DFT results

[r2SCAN+rVV10] monoclinic Se (selenium) in C2/m, monoclinic: average Bader charge of Se = 0.00 e
[DFT (r2SCAN)] tetragonal Sc2Mg3Ag2Au in P-4m2, tetragonal: Re(ε) at 633 nm = -3.7, dielectric loss factor ε″ at 633 nm wavelength = 11
[DFT (r2SCAN)] hexagonal LaRu2 in P63/mmc, hexagonal, 99Ru Mössbauer spectrum: average isomer shift relative to Ru metal = 0.09 mm/s
[DFT (r2SCAN)] orthorhombic TaW4Mo3 in Pmmm, orthorhombic: volume-specific absorption cross-section σ_abs/V of a small sphere in H₂O (400–700 nm) = 10 μm²/μm³, volume-specific absorption cross-section σ_abs/V of a small sphere in H₂O (700–1350 nm) = 4.3 μm²/μm³
[DFT (r2SCAN)] tetragonal La3In4Si in I4/mcm, tetragonal: calculated E_g = 0.0 eV
[r2SCAN+rVV10 shifted to the HSE06 gap] orthorhombic Y2SeS2 in Immm, orthorhombic: long-wavelength refractive index = 2.37, optical dielectric constant = 5.62, refractive index n (λ = 589 nm) = 2.53, long-wavelength birefringence = 0.113, double refraction for 589 nm light = 0.151, Abbe's number = 11
[DFT (r2SCAN)] PdGa8 in I4/mmm: Re(ε) at 633 nm = -41, dielectric loss factor ε″ at 633 nm wavelength = 21
[r2SCAN+U] tetragonal Ca3Fe2Zr2SiO12 in I41/acd, tetragonal: convex hull distance ΔE_hull = 0.0 meV atom⁻¹, D_calc = 4.19 g/cc
[DFT (r2SCAN)] hexagonal TbCuSi in P63/mmc, hexagonal: ρλ figure of merit along the worst transport axis = 49.6 ×10⁻¹⁶ Ω m²
[r2SCAN+U] monoclinic Mg2CrSbO6 in P21/m, monoclinic: formation energy = -2.4 eV/atom
[DFT (r2SCAN)] hexagonal URhIn in P-62m, hexagonal: D_calc = 11.8 g/cc
[DFT (r2SCAN)] antiperovskite Nd3InN in Pm-3m, cubic: mean ε2 over 800–2500 nm (interband only, no Drude term) = 9.7